Computed values

trigonal AuAlAsCl in P3m1, no. 156
functional: rev-vdW-DF2
volume: 27.3 Å3/atom

cubic Au$_{3}$Pb in Fm$\bar{3}$m, no. 225
functional: PET-OMat-S (machine-learned potential)
volume: 20.9 Å3/atom